We ran HSE on the fluorine–magnesium complex (FO–MgTi) in rutile TiO2 (charge 0, spin 1/2, about C1 symmetry, nucleus: Ti with 6 O at 1.85 to 2.11 Å, 2.11 Å from the atom with the most spin) (remark: this charge is never the stable one) and found that its ⁴⁷Ti isotropic hyperfine coupling constant is 3.08 MHz, its ⁴⁷Ti anisotropic hyperfine coupling b (A∥ = a + 2b) is -0.18 MHz, its C_Q(⁴⁷Ti) is -15.3 MHz, its asymmetry parameter of the electric-field-gradient (EFG) tensor is 0.08, its N↑ − N↓ in the atom's Voronoi cell is -0.021 electrons and its s contribution to the site's PAW-sphere spin magnetisation is -0.001 electrons.